Calculated properties

[r2SCAN] wurtzite GaN (P6_3mc), silicon-iron pair (Si_Ga–Fe_Ga), charge 0, C1 symmetry, local vibrational mode: the 3rd highest of 8, mainly a stretch of N-Si (remark: may lie within the host's longitudinal optical band): ²⁸Si→³⁰Si isotope shift of the harmonic frequency for the defect's Si atom = -1.8 cm-1, Δω_harm (¹⁴N → ¹⁵N at an N site 1.79 Å from the defect Si) = -14.3 cm-1
[RPBE] Si substituting for Cu at the Σ5 (310)[001] symmetric tilt grain boundary in θ-CuAl2, 1.1 solute atoms per nm² (remark: not checked against measurements; may include another fault beside the boundary; the solute's site lies off the boundary plane): lowest segregation energy relative to the same kind of site in bulk CuAl2 (negative if bound) = 0.01 eV
[r2SCAN with a full core hole] amorphous Ga-Zn oxide (Ga:Zn = 1:5), O atom (neighbours Zn at 1.95 Å (which has 3 O), Zn at 1.97 Å (4 O), Zn at 2.02 Å (4 O), Zn at 2.02 Å (4 O); 2.99 Å from the defect) at an O vacancy (charge 0; the missing O was bonded to 2 Ga and 1 Zn; nearest metals Ga at 1.5 Å, Ga at 1.5 Å, Zn at 2.1 Å, Zn at 3.0 Å and Zn at 3.4 Å) (remark: such values missed their lab check; a learned potential made the glass): chemical shift of the O K absorption edge onset vs. the same atom with the defect absent = -0.21 eV, centre-of-gravity shift of the O K-edge absorption spectrum with respect to the same atom in the defect-free cell = 0.06 eV
[r2SCAN with semicore states] amorphous form of Ga2O3, Ga atom (bonded to 5 O at 1.81 to 2.02 Å), defect-free quenched configuration #8 (remark: such values missed their lab check; a learned potential made the glass): ⁷¹Ga C_Q = -28.9 MHz
[r2SCAN with half a core hole] a-In-Ga-O (cation ratio In:Ga = 2:1), O atom (neighbours Ga at 1.81 Å (which has 4 O), In at 2.05 Å (6 O), In at 2.08 Å (6 O); 3.52 Å from the defect) at an O vacancy (charge +2; the missing O was bonded to 2 In and 1 Ga; nearest metals Ga at 1.9 Å, In at 2.5 Å, In at 2.8 Å, In at 3.2 Å and In at 3.6 Å), broadened by 1 eV, energy scale aligned to the experimental peak of ZnO (remark: such values missed their lab check; a learned potential made the glass; includes a lasting rearrangement of the glass): photon energy at which the O K-edge absorption cross section first reaches 0.25 Mb = 532.38 eV, intensity-weighted mean energy of the O K-edge absorption (528–548 eV) = 539.35 eV, X-ray absorption peak energy E_p (O K edge, 1st of 2 peaks) = 534.2 eV, O K-edge XAS peak position (peak 2 of 2) = 539.4 eV
[HSE06] Si vacancy near the SiO2/Si(001) interface (model 3), depth 2.1 Å in Si (interface 1), site coordinated by 4 Si (remark: one site in one model; the defect moves or rebonds away from this site; its rebonding leaves an atom further out short of a bond; this method missed its lab check): isotropic HFCC (29Si) of the atom with the largest spin population, charge state -1 = -474.7 MHz
[r2SCAN molecular dynamics] F/Mo(100) at a coverage of 7.6 atoms/nm², recoil ejection of MoF from the surface, outward-normal kick to the whole MoF group incl. shared ligands, 9 Mo-Mo, 1 Mo-F and 1 F-Mo bonds to the surface, Mo 1.52 Å below the highest atom, 0.79 nm² cell, 0 K, single trajectory at 8.575 eV recoil: MoF kinetic energy perpendicular to the surface at 165.95 fs = 1.13 eV, MoF kinetic energy perpendicular to the surface at 201.91 fs = 0.88 eV, MoF kinetic energy perpendicular to the surface at 244.41 fs = 0.75 eV
[rev-vdW-DF2] RuCp2 adsorbed on Ru(0001) precovered with 10.1 O per nm², surface cell area 1.59 nm² (remark: this method missed its lab check on clean surfaces): surface binding energy of the adsorbate, E_b (negative if bound) = -1.02 eV, change in adsorbate binding energy from the clean surface (positive = weakened, negative = strengthened) = 0.10 eV
[r2SCAN+rVV10//rev-vdW-DF2] the reaction H2O2* → 2 OH* on Rh(111) precovered with 3.0 PF3 per nm², 1.01 nm² cell (remark: the same calculation in rev-vdW-DF2 missed its lab check on clean surfaces' barriers; the slab's lower magnetic state isn't used): activation energy from the adsorbed reactant = 0.10 eV, activation energy of the reverse reaction from the separately adsorbed products = 3.25 eV
[PW6B95-D3(BJ)//ωB97X-D3(BJ)] protolytic elimination of HF from WF6 + CH3SH to form W(CH3S)F5 in the gas phase (remark: the same calculation in ωB97M-V missed its lab check on activation energies): 298 K activation enthalpy for the singlet channel measured from the separated-reactant asymptote = 86.5 kJ mol⁻¹
[r2SCAN] Al3Ru2 (I4/mmm), iron dopant on a ruthenium site: q_Bader(Fe) = -0.76 e, local magnetic moment on Fe = 2.30 μB, trace of the relaxation volume tensor = 0.2 Å^3, minimum Fe-Al distance = 2.61 angstrom, minimum Fe-Ru distance = 2.68 angstrom
[r2SCAN+rVV10] InP(110) + 8.2 N/nm² (adsorbed on the bare surface), 1.47 nm² surface cell (remark: a rebuilt layer, which a real surface needn't reach; this coverage is unstable against its neighbours, or a lower structure was missed): mean N-In bond length (added N bonded to 2 In and 1 P, with at least one of those over 0.6 Å above it) = 2.158 Å, mean N-P bond length (added N bonded to 2 In and 1 P, with at least one of those over 0.6 Å above it) = 1.617 Å
[HSE06 (relaxed in HSE06) + transition-state theory with r2SCAN prefactors] H interstitial in an amorphous Sn-Zn mixed oxide (Sn:Zn = 2:1 by moles of metal), per-site values, averaged (remark: a learned potential made the glass; not checked against measurements): log10(rate/s⁻¹) at T = 100 °C, Grotthuss-type proton hop from O to O with the lowest barrier, charge +1 = 5.7, log10(rate/s⁻¹) at T = 250 °C, Grotthuss-type proton hop from O to O with the lowest barrier, charge +1 = 7.8, log10(rate/s⁻¹) at T = 400 °C, Grotthuss-type proton hop from O to O with the lowest barrier, charge +1 = 9.0
[DD-r2SCAN] CuAu-I ordered As2GaIn (P-4m2), osmium dopant on a gallium site, ordered alloy, ground-state structure in each charge state (remark: not checked against measurements): Ω_rel for q = +1 with E_F at the valence-band maximum = -1.7 Å^3, relaxation volume for q = +1, E_F at the CBM = 14.2 Å^3, strain derivative of the defect formation energy, dE_f/dε, for biaxial tension in the (001) plane, q = +1, E_F at the VBM = -22 meV/%, strain derivative of the defect formation energy, dE_f/dε, for uniaxial tensile stress along [100] (tetragonal cell axes), q = +1, E_F at the VBM = -11 meV/%
[r2SCAN+rVV10] atomic zinc at the coherent boundary between (111)-oriented Cu and two-layer h-BN, most stable interstitial site that displaces no host atom, one solute atom per 0.66 nm², matched at 1:1 surface cells, rotated by 0°, BN strained by 0.7% and 0.7% (remark: not checked against measurements; an idealized interface, with no sites tried inside the BN): energy change on moving the solute from a substitutional site in bulk Cu to the segregation site = 1.47 eV
[HSE06] wurtzite AlN, vacancy-germanium pair (V_N–Ge_Al), charge +1, spin 1/2, about Cs symmetry, nucleus: N with 4 Al at 1.86 to 1.90 Å, 4.77 Å from the atom with the most spin, mean of 2 alike: p-orbital spin population in the atom's PAW sphere = 0.026 electrons
[r2SCAN-D4//ωB97X-D3(BJ)] gas-phase protolysis MoO2(acac)2 + HI → MoO2(acac)I + Hacac, Hacac: acetylacetone (enol), acac: acetylacetonate (remark: the same calculation in ωB97M-V missed its lab check on transition metals' reaction enthalpies): ΔH of reaction at 298 K = 18.9 kJ mol⁻¹
[RPBE//rev-vdW-DF2] dissociation of adsorbed SiH3CH3 into adsorbed SiH2CH3 and adsorbed H on Ni-terminated δ-Ni2Si(100), axes ordered b < a < c, at a CH3 precoverage of 7.6 nm⁻², surface cell area 1.05 nm² (remark: not checked against measurements; the surface itself rearranges; the layer rearranges into a higher form than its reference, and a lower one may exist; the search may have missed a lower arrangement of the layer): reaction energy relative to isolated adsorbed species, without coadsorbate interactions = 1.15 eV
[HISS] interstitial hydrogen in amorphous aluminum tin zinc oxide (Al:Sn:Zn = 1:2:4) (remark: a learned potential made the glass; not checked against measurements; in r2SCAN it would probably ionise first at some sites): standard deviation of the minimum single-jump activation energy across sites (H hopping among metals, charge -1) = 0.52 eV
[DD-PBE0 on HSE06 geometries] rutile TiO2 (P42/mnm), Ni on Ti's site, charge +2, spin 1, about Cs symmetry, nucleus: Ti with 6 O at 1.81 to 2.20 Å, 2.2 Å from the atom with the most spin (remark: not checked against measurements; a lower, rearranged state exists; the ground state is unsure; the sign means little, as η is near 1): ⁴⁷Ti quadrupolar coupling constant = -27.2 MHz
[LAK on r2SCAN+rVV10 geometries] HfS2 (P-3m1) with N on 2.08% of the S sites (6.2×10²⁰ cm⁻³), bulk layered crystal, periodic array of neutral dopants, at the undoped r2SCAN+rVV10 lattice, no spin-orbit coupling (remark: the same calculation in HSE06 missed its lab check): optical mass for E ∥ c in the rigid-band model of the undoped crystal at matched hole density = 0.402 m0, conductivity effective mass perpendicular to c for the undoped host with rigid bands at the same hole concentration = 1.92 m0
[LAK with a full core hole on r2SCAN geometries] amorphous InGaZnO4 of low density (4.75 g/cm³), O atom (neighbours Ga at 1.90 Å (which has 4 O), Zn at 1.97 Å (4 O), In at 2.16 Å (5 O), In at 2.42 Å (5 O)), defect-free, quenched sample 5, 1 eV broadening, energy scale calibrated to ZnO's measured peak (remark: such values missed their lab check; a learned potential made the glass): photon energy at which the O K-edge absorption cross section first reaches 0.25 Mb = 531.86 eV, intensity-weighted mean energy of the O K-edge absorption (528–548 eV) = 538.49 eV, X-ray absorption peak energy E_p (O K edge, 1st of 3 peaks) = 534.4 eV, O K-edge XAS peak position (peak 2 of 3) = 536.4 eV, O K-edge XANES peak position (peak 3 of 3) = 539.4 eV
[RPBE//rev-vdW-DF2] the reaction CH3CH2CH2* → CH3CHCH2* + H* on Ir(100): activation energy from the adsorbed reactant = 0.37 eV
[ωB97M-V//r2SCAN+rVV10] PbF2(s) (Fm-3m), etch reaction PbF2(s) + NH3(g) → PbF2(NH3)(g) (remark: only r2SCAN+rVV10 has a lab check's verdict): overall reaction energy per removed atom = 1.60 eV
[r2SCAN+rVV10] free-standing fluorite-type CeO2 (Fm-3m) nanosheet with (100) faces and 6 cation layers, 29 Å² surface cell, 3 HF added to each of the top and bottom faces (remark: not checked against measurements): mean cation Bader charge Q_B in cation layer 1 from the surface, averaged over the upper and lower faces = 2.49 e, mean cation Bader charge Q_B in cation layer 2 from the surface, averaged over the upper and lower faces = 2.38 e, mean cation Bader charge Q_B in cation layer 3 from the surface, averaged over the upper and lower faces = 2.38 e
[r2SCAN] an O vacancy near the interface of SiO2 on Si3N4 (model 2), 4.2 Å into the amorphous SiO2 from interface 1, at a site bonded to 2 Si (remark: one site in one model; a metastable level in HSE06; the same calculation in HSE06 missed its lab check): (+2/+1) charge transition level above the VBM of amorphous Si3N4 = 0.51 eV
[RPBE on rescaled r2SCAN geometries] NTa (P-6m2), (10-10) cleavage with Al replacing Ta atoms at the fracture plane, WC-type, 1/4 Al per primitive surface cell (2.95 per nm²), neutral, cleavage plane between layers spaced 1.70 Å, one side N-terminated, the other Ta-terminated (remark: not checked against measurements; may be of another magnetic state; the clean faces are a reconstruction, which may need heat to form): relaxed ΔW_sep per Al atom (bulk-to-surface E_seg, negative if embrittling) = -1.07 eV, relaxed (W_sep − W_sep,pure)/W_sep,pure = -17.1 %, relaxed cleavage energy (sum over both faces) = 2.42 J/m2
[optB88-vdW//rev-vdW-DF2] the reaction Si2H6* → SiH3SiH2* + H* on Si-terminated IrSi(011) (axes b < a < c) precovered with 5.1 F per nm², 1.57 nm² cell (remark: not checked against measurements; an adsorbed state may be short-lived; it may split as it lands; a bond is so stretched that an adsorbate may be little more than its pieces): reaction energy relative to isolated adsorbed species, without coadsorbate interactions = -1.42 eV
[transition-state theory on PBEsol] Ti/V(110), single adatom at a close-packed step (remark: the same calculation in r2SCAN+rVV10 missed its lab check on barriers; the prefactor is assumed, and may be tenfold off): single-path rate of adatom descent at the step via atomic exchange at 25 °C = 1.8e+06 s⁻¹, single-path rate of adatom descent at the step via atomic exchange at 100 °C = 3.3e+07 s⁻¹, single-path rate of adatom descent at the step via atomic exchange at 250 °C = 9.3e+08 s⁻¹, single-path rate of adatom descent at the step via atomic exchange at 400 °C = 5.9e+09 s⁻¹
[r2SCAN] alpha-quartz SiO2 (P3221), C on Si's site next to a vacancy of O, net spin 0 μB at charge 0 and 1 μB at charge -1, in a metastable form at charge 0 (remark: it has rearranged away from the named sites; such energies were too low in their lab check): vertical transition energy for radiative electron capture, initial charge state 0 = 0.69 eV, Franck-Condon photoionization energy for electron release from charge -1 = 3.85 eV, vertical emission energy for radiative hole capture at charge state -1 = 2.76 eV, vertical excitation energy from the VBM to the defect level, initial charge state 0 = 5.91 eV
[RPBE-D3(0) on r2SCAN+rVV10 geometries] one Ar atom on free-standing graphene with a trivacancy (remark: r2SCAN+rVV10 missed its lab check on the few such cases measured; assumes that the spin changes freely; partly strain, at r2SCAN+rVV10's lattice constant): permeation barrier height E(TS) − E(physisorbed) = 5.47 eV
[optB88-vdW//rev-vdW-DF2] atomic I adsorbed on Si-terminated Mo5Si3(110) (remark: the same calculation in rev-vdW-DF2 missed its lab check): surface binding energy of the adsorbate, E_b (negative if bound) = -3.08 eV, formation energy (reference species: HI(g), H2(g)) = -2.00 eV